Simulation summary

When monoclinic Sn2Cu2NiSb2 (No. 8) is calculated with PET-OMat-S (machine-learned potential) (remark: doubtful: the cell and its end members may not have kept one structure), the ΔH_mix relative to NiCu2Sn4 (R-3m) and NiCu2Sb4 (R-3m) is 2.017 meV per atom.